According to LDA, Mg substituting for Na in NaO4I (C2/c) (1 in 4) (remark: doubtful: it includes the strain energy of another functional's geometry) has a substitutional energy of -2.06 eV.

At the r²SCAN level, a Rh atom occupying a Cu lattice site in cuprite (Cu2O) (1/16 substitution) shows a substitutional energy of 1.15 eV.

According to optB86b-vdW, an Ag atom occupying a Sn lattice site in Sb2SnTe4 (No. 166) (1/4 substitution) (remark: doubtful: it includes the strain energy of another functional's geometry) has a substitutional energy of 0.64 eV.

According to SOGGA, a S atom occupying a C lattice site (site 2 of 3) in C5N3Zr8 (No. 166) (1/10 substitution) (remark: doubtful: it includes the strain energy of another functional's geometry) has a substitutional energy of -0.35 eV.

According to r²SCAN, a vanadium atom occupying a Si lattice site in Mn5Si3-type Nb5Si3 (1/12 substitution) has a substitutional energy of 2.36 eV.

At the optB86b-vdW level, As substituting for Se in MnNi3Se4 (P-43m) (1 in 16) (remark: doubtful: it includes the strain energy of another functional's geometry) shows a substitutional energy of 0.62 eV.

According to r²SCAN, a Sr atom occupying a Ba lattice site (site 2 of 2) in 9R-BaO3Ru (No. 166) (1/6 substitution) has a substitutional energy of 0.35 eV.

According to r2SCAN+D3(BJ)-ATM, In substituting for Zn in Au2ZnAt4 (P-42m) (1 in 4) has a substitutional energy of 0.65 eV.

According to LDA, Ga substituting for Cd in CdZn3Se3Te (R3m) (1 in 4) (remark: doubtful: it includes the strain energy of another functional's geometry) has a substitutional energy of 0.86 eV.

At the HSE06 level, Ag substituting for Au in Ba5Au2Ga (Fmmm) (1 in 8) (remark: doubtful: it includes the strain energy of another functional's geometry) shows a substitutional energy of 0.96 eV.

According to rVV10, a N atom occupying an O lattice site (site 8 of 8) in MgO8Sn3Zn4 (No. 6) (1/16 substitution) has a substitutional energy of 4.30 eV.

According to r2SCAN+D3(BJ), a Si atom occupying an O lattice site (next to 2 Mo and 1 Zn) in Mo3O8Zn2 (No. 186) (1/16 substitution) (remark: doubtful: the reference from which the result counts may be unsound) has a substitutional energy of 3.82 eV.

At the SevenNet-l3i5 (machine-learned potential) level, S substituting for F (site 2 of 3) in Ba2F5 (Ibam) (1 in 20) shows a substitutional energy of -2.70 eV.

According to PET-MAD-S 1.6 (machine-learned potential), a Tl atom occupying a Ga lattice site in Al3As6GaIn2 (No. 1) (1/4 substitution) has a substitutional energy of 1.05 eV.

According to r2SCAN+rVV10+SOC, a Lu atom occupying a Ba lattice site in Ba2LaO6Ta (No. 148) (1/8 substitution) has a substitutional energy of 1.72 eV.

According to PBEsol, an As atom occupying a Te lattice site (site 1 of 2) in ordered PbSe0.625Te0.375 (No. 12) (1/9 substitution) has a substitutional energy of 1.27 eV.